Computed values

r²SCAN gives the CaZn3O4 (11-1) surface in Cm a surface energy of 0.85 J/m2.
r2SCAN+rVV10 predicts that the Ni2In-type CaF2 (11-24) surface in P63/mmc (remark: perhaps lowered by a distortion) has a surface energy of 0.37 J/m2. In experiments on CaF2 (phase not stated), the surface energy is 0.45 J/m² (78 K).
r2SCAN+rVV10 gives the CaFe2O4-type BaLa2O4 (100) surface a surface energy of 0.97 J/m2.
r²SCAN gives the CsCdAsO4 (010) surface in P21/m a surface energy of 0.28 J/m2.
r²SCAN predicts that the CsNa2P (011) surface in Pmmn has a surface energy of 0.24 J/m2.
r2SCAN+rVV10 gives the zincblende InP (331) surface (remark: may be polar) a surface energy of 1.11 J/m2. When InP (F-43m) is measured, the surface energy is 0.86 J/m² ((110) face, fracture surface energy).
r²SCAN predicts that the (116) surface of Fe5Al2Si in I4/mmm has a surface energy of 2.00 J/m2.
r²SCAN predicts that the (210) surface of PtSnS in P213 has a surface energy of 1.06 J/m2.
r2SCAN+rVV10 predicts that the (001) surface of Mg2HgCdS4 in I-42m has a surface energy of 0.84 J/m2.
r²SCAN predicts that the GdRh (111) surface in Pm-3m has a surface energy of 1.36 J/m2.
r2SCAN+rVV10 gives the tetragonal As2O5 (100) surface a surface energy of 0.95 J/m2.
r²SCAN predicts that the (10-10) surface of AuSb in P63/mmc has a surface energy of 0.40 J/m2.